formula, theory, remark, result
the gas-phase protolysis IrCl3 + CH3OH → Ir(CH3O)Cl2 + HCl, collision-limit rate theory on CCSD(T)//ωB97X-D3(BJ), "the same calculation in ωB97M-V missed its lab check on rates; no saddle was found, and the real rate may be far lower; a ground state's spin is unsure; needs a change of spin, so may be far slower; the pair may be trapped as a complex; a second search found a slower path, over a saddle; strong spin-orbit coupling is left out", "log10 of an upper bound on the rate constant in cm³ molecule⁻¹ s⁻¹ (100 °C, singlet path, high-pressure limit) -12.0; log10 of an upper bound on the rate constant in cm³ molecule⁻¹ s⁻¹ (200 °C, singlet path, high-pressure limit) -11.7; log10 of an upper bound on the rate constant in cm³ molecule⁻¹ s⁻¹ (300 °C, singlet path, high-pressure limit) -11.6; log10 of an upper bound on the rate constant in cm³ molecule⁻¹ s⁻¹ (400 °C, singlet path, high-pressure limit) -11.4"
the gas-phase oxidative addition Mo(C6H6)(CO)2 + SiH4 → MoH(C6H6)(SiH3)(CO)2, collision theory for hard spheres 5 Å across, "not checked against measurements; no saddle was found, and the real rate may be far lower; one step's saddle wasn't found in DFT; may be far slower at low pressure", "log10 of an upper bound on the rate constant in cm³ molecule⁻¹ s⁻¹ (100 °C, high-pressure limit) -9.4; log10 of an upper bound on the rate constant in cm³ molecule⁻¹ s⁻¹ (200 °C, high-pressure limit) -9.3; log10 of an upper bound on the rate constant in cm³ molecule⁻¹ s⁻¹ (300 °C, high-pressure limit) -9.3; log10 of an upper bound on the rate constant in cm³ molecule⁻¹ s⁻¹ (400 °C, high-pressure limit) -9.3"
the gas-phase oxidative addition RhCl(PF3) + SiH2Cl2 → RhH(SiHCl2)Cl(PF3), collision theory for hard spheres 5 Å across, "not checked against measurements; no saddle was found, and the real rate may be far lower; needs a change of spin, so may be far slower; may be far slower at low pressure", "log10 of an upper bound on the rate constant in cm³ molecule⁻¹ s⁻¹ (100 °C, singlet path, high-pressure limit) -9.6; log10 of an upper bound on the rate constant in cm³ molecule⁻¹ s⁻¹ (200 °C, singlet path, high-pressure limit) -9.5; log10 of an upper bound on the rate constant in cm³ molecule⁻¹ s⁻¹ (300 °C, singlet path, high-pressure limit) -9.5; log10 of an upper bound on the rate constant in cm³ molecule⁻¹ s⁻¹ (400 °C, singlet path, high-pressure limit) -9.5"
the gas-phase protolysis MoO2F2 + HCOOH → MoO2(HCOO)F + HF, collision-limit rate theory on ωB97M-V//ωB97X-D3(BJ), "this method missed its lab check on rates; no saddle was found, and the real rate may be far lower; a second search found a slower path, over a saddle", "log10 of an upper bound on the rate constant in cm³ molecule⁻¹ s⁻¹ (100 °C, high-pressure limit) -13.0; log10 of an upper bound on the rate constant in cm³ molecule⁻¹ s⁻¹ (200 °C, high-pressure limit) -12.5; log10 of an upper bound on the rate constant in cm³ molecule⁻¹ s⁻¹ (300 °C, high-pressure limit) -12.1; log10 of an upper bound on the rate constant in cm³ molecule⁻¹ s⁻¹ (400 °C, high-pressure limit) -11.8"